GaIO$_6$Pb in P312, +0.5% biaxial strain in the (0001) plane / GW (G0W0 from HSE06) / calculated minimum direct band gap: 4.765 eV
FTeY in Cmcm / DFT (PBEsol) / polycrystalline shear wave velocity: 2.099 km/s / Debye temperature Θ$_D$ from the average sound velocity: 241.5 K
CaCu$_5$ in F$\bar{4}$3m / SOGGA / calculated bandgap: 0.00 eV
δ-AuSn in P63/mmc, +1% uniaxial strain along [0001] / DFT (r2SCAN) / average DOS within approximately ±0.2 eV of the Fermi level: 0.320 states/eV per atom / mean Fermi speed: 11.99 10⁵ m/s